SevenNet-l3i5 (machine-learned potential) run on V-Co compound VCo7 (P-6m2, #187) (remark: without LO-TO splitting) finished: top zone-centre optical mode = 298 cm⁻¹
PET-OMat-S (machine-learned potential) run on Ti-Ni-Pt compound Ti5Ni4Pt (P4/mmm, #123) finished: elastic constant C44 = 55.47 GPa, ν (Hill average) = 0.420
CHGNet 0.3.0 (machine-learned potential) run on yttrium platinum germanide YPt2Ge2 (P4/nmm, #129), at 6 GPa finished: atomic volume = 18 Å3/atom
vdW-DF3-opt2 run on Ca-Au-Cd compound CaAuCd3 (I4mm, #107) finished: D(E) averaged from about 0.2 eV below to about 0.2 eV above E_F = 0.469 states/eV per atom
DFT (r2SCAN) run on Al3BP3Sb (Amm2, #38) finished: cell parameter a = 3.828 angstrom, length of lattice vector b = 7.647 angstrom, lattice parameter c = 10.95 angstrom, mass per unit volume = 3.174 g/cm3, average distance from each atom to its closest neighbor = 2.218 angstrom
DFT (r2SCAN) run on Ta-Zn compound Ta2Zn (Fmmm, #69), +2% uniaxial strain along [010] finished: D(E) averaged from about 0.2 eV below to about 0.2 eV above E_F = 0.699 states/eV per atom, average Fermi velocity = 4.618 10⁵ m/s, E(ε) − E(0) = 3.574 meV atom⁻¹, σ (uniaxial, tension positive) = 3.267 GPa
DFT (r2SCAN) run on Cd2Hg2STe3 (P3m1, #156), +1% biaxial strain in the (0001) plane finished: atomic volume = 33 Å3/atom
SevenNet-0 (machine-learned potential) run on HfN2SiV4 (P-6m2, #187) finished: formation energy = -0.7 eV atom⁻¹